Calculated properties

crystal, space group, system, method, substitutional energy [eV]
MgLa2YO, P4/mmm, "F substituting for O, 1 in 6", HSE06, 0.93